First-principles data

[DD-PBE0 on r2SCAN geometries] interstitially incorporated Na in amorphous WO3, charge: +1, configurational average over supercells (remark: not checked against measurements; a learned potential made the glass): Em for migration 10 Å away from the lowest-energy site = 0.69 eV